r2SCAN+rVV10 predicts that the ligand transfer O* + TiF4 → O-TiF3* + F*, which hands F to a top Ti atom (originally bonded to 5 O) on bare rutile TiO2(110) (1.15 nm² cell) (remark: sensitive to the slab's thickness) has a d(F–Ti) of the new bond in the product of 1.77 angstrom and a d(Ti–O) of the new bond in the product of 2.27 angstrom.